Simulation summary

reaction Ru(cyclo[C(CHCH3)CHCHCHCH])(EtCp)* → Ru(EtCp)* + cyclo[C(CHCH3)CHCHCHCH]* on Ru(0001)
functional: r²SCAN+rVV10//rev-vdW-DF2
remark: this method puts whole depositions too far uphill
ΔE_rxn (species adsorbed separately): -0.89 eV

amorphous SiO2 with 4.1 OH per 100 Å² of surface, reaction O-H* + HfCl4 → O-HfCl3* + HCl at a full inhibitor layer of butyl(dimethylamino)dimethylsilane (bound by SiMe2(nBu)(NMe2) + H* → SiC6H15* + C2H7N; 2.1 per nm²), lateral cell area: 1.45 nm²
functional: HSE06-D3(BJ)//r²SCAN+rVV10
remark: not checked against measurements; one patch of a glass that a learned potential made; the separated products may be too high; the slab has a lower form
reaction energy between isolated reactants and isolated products: -0.08 eV

bare Mo(110), reaction Mo(CO)6 → Mo(CO)5* + CO* at a full inhibitor layer of hexafluoroacetylacetone (enol) (bound by Hhfac → C5HO2F6* + ½ H2; 2.6 per nm²), less one molecule per cell,, 1.54 nm² cell
functional: r²SCAN+rVV10
remark: not checked against measurements
reaction energy from the separated reactants to the adsorbed products: -3.81 eV